Simulation summary

With HSE06 on r2SCAN geometries, we obtain for an O atom (bonded to 2 In and 2 Zn; 3.56 Å from the defect) at an O vacancy holding one H (charge -1; as H on metal; the missing O was bonded to 3 Ga; nearest metals In at 1.6 Å, Zn at 1.7 Å, In at 2.6 Å, Ga at 2.7 Å and Zn at 3.9 Å) in a-In–Ga–Zn–O with cation ratio In:Ga:Zn = 1:2:1 (remark: such values missed their lab check; a learned potential made the glass; metals trap two of the electrons, and in HSE06 such forms are almost never as stable as charge +1) a nuclear quadrupole coupling constant C_Q of ¹⁷O of 3.68 MHz.

With PBEsol ΔSCF on r2SCAN+rVV10 geometries, we obtain for a C atom (bonded to 3 H and In; one of 3 alike) of intact adsorbed InMe3 on α-cristobalite SiO2(101) with 4.9 single silanols per nm² (coverage 0.61 per nm²) (remark: not checked against measurements) a C 1s BE shift relative to C coordinated to 3 H and one In in trimethylindium (TMI) vapor of -0.80 eV.

Calculations on the band of the antisymmetric deformation of SiH3 bonded to Si (4 modes per cell) at the reacting site after the step Si2H6(g) → SiH3* + SiH3* (at the two atoms of one dimer (bare Si and bare Si)) on otherwise H-terminated Si(001)-2×1 (2.4 nm² per periodic cell) with r2SCAN+rVV10 (remark: the product may have lower forms) yield an intensity-weighted band center in the harmonic approximation of 935 1/cm and a harmonic wavenumber ν̃ of the deuterated analogue (D instead of H) of 670 1/cm.

Calculations on splitting of chemisorbed C2H2 into adsorbed CHC and a hydrogen adatom on Si-terminated NiSi2(111) with rev-vdW-DF2 yield a length of the breaking C-H bond in the transition state of 1.50 Å, a magnitude of the imaginary frequency at the transition state in the rigid-slab approximation of 1229 1/cm, a total net Bader charge of the adsorbed species in the TS geometry of -1.72 e and a ZPE difference between transition state and initial state of -0.20 eV.